Computed values

CsAlTeS (No. 71) | r2SCAN+rVV10 | density 3.79 g/cm³ | energy above competing phases 13 meV/atom | cohesive energy 3.79 eV/atom
KSr2Nb3O10 (Amm2) | r2SCAN | density 4.64 g/cm³ | energy above competing phases 13 meV/atom | cohesive energy 6.32 eV/atom
MnCr4VS8 (No. 12) | r2SCAN | density 3.95 g/cm³ | energy above competing phases 19 meV/atom | cohesive energy 4.36 eV/atom
Li4LaTe3 (No. 166) | PBE | density 4.43 g/cm³ | energy above competing phases 36 meV/atom | cohesive energy 3.39 eV/atom | states at Fermi level 0.29 per eV per atom
Cu2O3 (No. 167) | PBE | density 5.95 g/cm³ | energy above competing phases 120 meV/atom | cohesive energy 3.64 eV/atom | states at Fermi level 0.42 per eV per atom
Fe2(SO4)2(OH)·H2O (P1) | r2SCAN+U | density 3.18 g/cm³ | energy above competing phases 12 meV/atom
Cs2Sr2BiAs (P4mm) | r2SCAN+rVV10 | density 4.49 g/cm³ | energy above competing phases 19 meV/atom | cohesive energy 2.79 eV/atom
3R-WSe2 (No. 160) | r2SCAN+rVV10 | density 9.13 g/cm³ | energy above competing phases -612 meV/atom | cohesive energy 5.21 eV/atom [experimental value: WSe2 (2H, P63/mmc): density 9.35 g/cm³; WSe2 (P63/mmc): cohesive energy 5.13 eV per atom (heats of formation)]
Pb2HgF6 (No. 14) | PBEsol | density 8.21 g/cm³
delta-MoN (No. 186) | r2SCAN | density 9.09 g/cm³ | cohesive energy 5.72 eV/atom | states at Fermi level 0.34 per eV per atom [experimental value: MoN (phase not stated): density 9180 kg/m³]
Cs2PtO4 (I4/mmm) | r2SCAN+rVV10 | density 5.10 g/cm³ | energy above competing phases 169 meV/atom | cohesive energy 3.66 eV/atom
KFe2P2 (No. 139), nonmagnetic calculation | r2SCAN | density 3.95 g/cm³ | cohesive energy 3.79 eV/atom | states at Fermi level 0.70 per eV per atom
ordered Cs0.2K0.4Na0.4 (No. 139) | r2SCAN | density 1.20 g/cm³ | cohesive energy 0.87 eV/atom
Ti2CuN (No. 194) | r2SCAN | density 5.81 g/cm³ | energy above competing phases 108 meV/atom | cohesive energy 5.50 eV/atom | states at Fermi level 0.42 per eV per atom
Ag2Se (No. 214) | PBE | density 1.42 g/cm³ | energy above competing phases 213 meV/atom | cohesive energy 2.44 eV/atom [experimental value: Ag2Se (P212121): cohesive energy 2.91 eV per atom (heats of formation); Ag2Se (naumannite, P212121): density 8.24 g/cm³ (calculated from X-ray cell)]
beta-PbO (No. 57) | r2SCAN+rVV10 | density 9.64 g/cm³ | energy above competing phases -193 meV/atom | cohesive energy 4.24 eV/atom [experimental value: density 9640 kg/m³ (yellow, 298 K), cohesive energy 3.4134 eV per atom (yellow, 0 K)]